Computed values

r2SCAN+rVV10 gives the reaction Ge-H* + HfCl4 → Ge-Cl* + HfHCl3 on 2×1 reconstruction of the Si₀.₅Ge₀.₅ (100) surface terminated with one hydrogen per dimerized atom (in-plane cell area 1.22 nm²) (remark: one random arrangement of the alloy) a Ge–Cl bond length of the newly formed bond in the product of 2.19 Å.